At the GFN1-xTB (tight binding) level, ordered Ga0.5Al0.5P (P-4m2) shows a volume of 21.9 Å³/atom.
According to DFT (LDA), Zr2Au (I4/mmm) has a lowest optical phonon at the zone centre (negative if imaginary) of 94.89 cm⁻¹.
According to EAM (force field), AgPtFe6 (P4/mmm) has a shear modulus (Hill average) of 28.79 GPa, a Young's modulus (Hill average) of 80.22 GPa, an elastic constant C11 of 161.8 GPa, an elastic constant C12 of 103.4 GPa, an elastic constant C13 of 125.2 GPa and an elastic constant C33 of 123.2 GPa.
At the DFT (LDA) level, SnGe2SiO8 (P3m1) (remark: doubtful: it includes the strain energy of another functional's geometry) shows an energy of formation of -1.94 eV/atom.